| Crystal | Case | Functional | Remark | Result |
|---|---|---|---|---|
| free-standing 2H-MoSe2 monolayer with an adsorbed Sc atom | - | HSE06 | the same atoms are lower as another defect; the spin is unsure; such sites, shapes and spins missed their lab check | net spin moment (charge -1) 0.0 μB |
| near-interface O interstitial in the m-HfO2(001)/a-SiO2 stack | within monoclinic HfO2 at a distance of 0.1 Å from interface 1, attached to 1 O and 2 Si in charge states +2 and -2, respectively | HSE06 | one site in one model; its depth differs with its charge | net spin moment (charge state -1) 1 μB; length of the O atom's shortest bond, to Si (charge state -1) 1.649 Å; intrinsic atomic orbital (IAO) charge of the O atom (charge state -1) -0.50 e; largest Hirshfeld spin of one atom, on O (charge state -1) 0.87 μB |
| an O vacancy near the interface of amorphous Al2O3 on β-Ga2O3(-201) | 3.3 Å into the β-Ga2O3 from interface 1, at a site bonded to 3 Ga | HSE06 | one site in one model | net spin moment (charge state +2) 0.00 μB; shortest distance across the vacancy, Ga-Ga (charge state +2) 3.42 Å |
| O_i near the SiO2/4H-SiC(1-100) interface | 4H-SiC side of interface 2, 5.5 Å deep, C_1Si_1 in the 0 state, Si_4 in the -2 state | HSE06 | one site in one model | net spin moment (charge state 0) 0.00 μB; length of the O atom's shortest bond, to C (charge state 0) 1.394 Å; intrinsic atomic orbital (IAO) charge of the O atom (charge state 0) -0.67 e |
| O_i near the o-Hf0.5Zr0.5O2(100)/a-SiO2 interface | on the amorphous SiO2 side of interface 1 at 1.2 Å, 1 O + 1 Si neighbours in the +2 state and 1 Hf + 1 Si in the -2 state | HSE06 | one site in one model | net spin moment (charge state -1) 1 μB; length of the O atom's shortest bond, to Si (charge state -1) 1.646 Å; intrinsic atomic orbital (IAO) charge of the O atom (charge state -1) -0.50 e; largest Hirshfeld spin of one atom, on O (charge state -1) 0.86 μB |
| near-interfacial V_O defect with one S atom added, a-SiO2 on a-InGaZnO4 | depth in a-InGaZnO4 = 3.3 Å, relative to interface 1 | HSE06 | one site in one model | net spin moment (charge state +2) 0.00 μB; length of the S atom's shortest bond, to O (charge state +2) 1.639 Å; intrinsic atomic orbital (IAO) charge of the S atom (charge state +2) 0.18 e |
| Ge on Ga's site with added H near the interface of Si3N4 on the polar faces of GaN | 3.2 Å into the GaN from interface 1, the Ga face, (0001), of GaN against Si3N4 | HSE06 | one site in one model | net spin moment (charge state 0) 0.00 μB |
| V_O+NH near the interface of amorphous HfO2 on amorphous Al2O3 | depth in a-Al2O3 = 0.1 Å, relative to interface 1 | HSE06 | one site in one model; the passivant doesn't stay bonded at the defect | net spin moment (charge state +4) 0.00 μB |
| Si dangling bond with N_2O back-bonds and its Si swapped for As, in the interface region of Si4O5N2 on a Si(001) substrate | depth in a-Si4O5N2 = 4.1 Å, relative to interface 1 | HSE06 | one site in one model | net spin moment (charge state 0) 0.00 μB; length of the As atom's shortest bond, to O (charge state 0) 1.799 Å; intrinsic atomic orbital (IAO) charge of the As atom (charge state 0) 1.12 e |
| oxygen–nitrogen-vacancy complex in the vicinity of the Si(001)–Si2N2O interface | 0.2 angstroms inside the silicon from interface 1 | HSE06 | one site in one model | net spin moment (charge state 0) 1 μB; length of the O atom's shortest bond, to Si (charge state 0) 1.636 Å; intrinsic atomic orbital (IAO) charge of the O atom (charge state 0) -0.90 e; largest Hirshfeld spin of one atom, on Si (charge state 0) 0.40 μB |
| oxygen interstitial near the heterointerface of an amorphous HfO2 film on amorphous InGa3Zn2O8 | 1.0 Å from interface 2 inside amorphous InGa3Zn2O8, coordinated by 1 Hf + 1 In + 2 O in the +2 charge state and by 2 Hf + 1 In in the -2 state | HSE06 | one site in one model; the defect moves or rebonds away from this site | net spin moment (charge state -2) 0.00 μB; length of the O atom's shortest bond, to Hf (charge state -2) 2.021 Å; intrinsic atomic orbital (IAO) charge of the O atom (charge state -2) -0.88 e |
| near-interfacial O vacancy in the Al2O3/In0.5Ga0.5As(001) heterostructure (As-terminated substrate) | 1.3 Å into the amorphous Al2O3 from interface 2, the lower As-terminated (001) face of In0.5Ga0.5As against Al2O3, at a site bonded to 3 Al | HSE06 | one site in one model | net spin moment (charge state +1) 1 μB; shortest distance across the vacancy, Al-Al (charge state +1) 3.04 Å; largest Hirshfeld spin of one atom, on Al (charge state +1) 0.32 μB |
| O vacancy with 2 N in place of 2 O beside it near the interface of Al2O3 on Al0.25Ga0.75N(0001) | Ga-face (0001) Al0.25Ga0.75N/a-Al2O3 interface 1, 0.8 Å into the Al2O3 | HSE06 | one site in one model | net spin moment (charge state 0) 0.00 μB |
| O vacancy with added 2 F near the interface of SiO2 on Si0.75Ge0.25(001) strained to Si | 0.3 Å deep in Si0.75Ge0.25, measured from interface 1 | HSE06 | one site in one model | net spin moment (charge state 0) 0.00 μB |
| near-interface O vacancy complexed with 2 H atoms at Al2SiO5/GaN(0001) | Ga-face (0001) GaN/a-Al2SiO5 interface 1, 0.8 Å into the Al2SiO5 | HSE06 | one site in one model | net spin moment (charge state +2) 0.00 μB |